Computed values

When the (1 0 1) face of Mo2Ta5 (I4/mmm, No. 139) (thickness t = 9.6 Å) is calculated with r²SCAN, the vacuum work function is 3.85 eV.

We ran PBEsol on a V_Ru⁰ center (12-fold site) in Ru2Si (C2/m, No. 12) (36-atom supercell, Si-rich conditions) and found that its formation enthalpy is 2.00 eV.

We ran r²SCAN0 on Ca substituting for Mg in MgP2 (P43212) (1 in 16) and found that its theoretical largest eigenvalue gap in the neighborhood of the Fermi level is 2.815 eV and its theoretical E_LUMO − E_HOMO is 2.815 eV.

We ran ωB97X on a V_Cl⁰ center in cubic FeAgCs2Cl6 (40-site supercell) (remark: not the ground state) and found that its theoretical E_LUMO − E_HOMO is 5.368 eV, its total magnetic moment per cell is 19 μB and its largest on-site spin moment is 4.057 μB.

When a free-standing 2D crystal of SrH2S2 (P-3m1, No. 164) (layer count 4) is calculated with HSE06+D3, the theoretical band-gap energy is 4.81 eV.

When a Cl_N center (site 4 of 4) in Nb6TaC3N4 (Cm, No. 8) (1 of 12 replaced) is calculated with PBEsol, the density of states within about 0.4 eV of the Fermi energy is 0.425 states/eV per atom.

When the (0 0 1) face of NiBa2O4 (I4/mmm, No. 139) (thickness t = 12.9 Å) is calculated with r²SCAN+rVV10, the E_surf is 0.51 J/m2.

When the (1 1 0) face of InNiPdY (F-43m, No. 216) (thickness t = 9.3 Å) is calculated with N12 (remark: doubtful: it includes the strain energy of another functional's geometry), the E_surf is 1.19 J/m2.

We ran AM05 on the (0 1 0) face of CoLaC2 (Cc, No. 9) (thickness t = 13.5 Å) and found that its ionization potential is 2.56 eV.

We ran PET-OMat-S (machine-learned potential) on Zn3Sr3SiGe2 (R32, No. 155) and found that its B_0 is 45 GPa.

We ran r²SCAN on a V_Pd⁰ center (4-fold site) in AgPdO2 (C2/m, No. 12) (vs. pure elements, 24 atoms/cell) and found that its formation enthalpy is 2.41 eV.

When Zn2CaRb2S4 (C2/m, No. 12) is calculated with PBEsol (remark: doubtful), the hole conductivity effective mass (directional harmonic mean) is 0.944 m_e.

When Mg2Sc2Ag3Zn (P-4m2) is calculated with PBEsol, the density of states within about 0.4 eV of the Fermi energy is 0.576 states/eV per atom.

When Sc10FeRu (P-1) is calculated with PBEsol, the mean atomic volume is 21.0 A^3/atom.

When NiSrBaF6 (P3m1, No. 156) is calculated with HSE06, the density is 5.349 g/cm3, the ⟨d_NN⟩ is 2.152 angstrom, the lattice constant a is 5.718 angstrom, the lattice constant c is 4.360 angstrom, the mean nearest-neighbour (NN) distance of barium for a coordination number of 12 is 2.787 angstrom and the mean nearest-neighbour (NN) distance of strontium for a coordination number of 12 is 2.769 angstrom.

When a (0001) film of Co (about 10 Å thick, with Fe for the outermost Co) is calculated with HSE06, the magnetic moment is 2.26 Bohr magnetons per atom.

When Ru2AgAu3O10 (Pmm2) is calculated with r²SCAN+D3(BJ), the mean nearest-neighbour (NN) distance of gold for a coordination number of 4 is 2.125 angstrom.

We ran HSE06 on a Pd_Ru center in Ga2Ru2La (I4/mmm, No. 139) (1 of 10 replaced) and found that its substitution energy is -1.40 eV.

When a (11-20)-oriented film of Sc2SiS (roughly 7 Å in thickness, a {110} face of the cubic parent, outermost scandium substituted with indium) is calculated with mTASK (remark: doubtful), the density of states within about 0.2 eV of the Fermi energy is 0.151 states/eV per atom.

We ran PBEsol+DMFT on a neutral Sb-on-Ge antisite in V6GeSb (Pm-3) (32-atom cell) and found that its largest lasting magnetic moment of any d shell in the paramagnetic regime is 0.246 μB and its largest instantaneous d-shell magnetic moment is 1.903 μB.

When the (0 1 0) face of Sn5MgTe6 (C2/m, No. 12) (thickness t = 19.8 Å) is calculated with vdW-DF3-opt1, the CBM depth below vacuum is 4.39 eV.

We ran r²SCAN on the (100) surface of BaSrRu2O6 (I-42m) (5.6 Å film) and found that its density of states within about 0.2 eV of the Fermi energy is 0.316 states/eV per atom, its DOS spin polarization near E_F is -92.67 % and its largest on-site spin moment is 1.112 μB.

We ran vdW-DF-cx on the (11-20) face of FeRbO6I (P312, No. 149) (thickness t = 7.5 Å) and found that its CBM depth below vacuum is 6.02 eV.

We ran HSE06 on a neutral Au vacancy (site 2 of 5) in Au7AgIn6Sn2 (Pmm2) (32-atom cell, from the pure elements) (remark: doubtful: it includes the strain energy of another functional's geometry) and found that its formation enthalpy is 0.54 eV.